First-principles data

WTi3Si3Ge (Pm)
functional: DFT (LDA)
formation energy from the elements: -0.43 eV per atom

trigonal TaWSi₂C₄ (P3m1)
functional: hybrid DFT (HSE06)
calculated E_g: 0.00 eV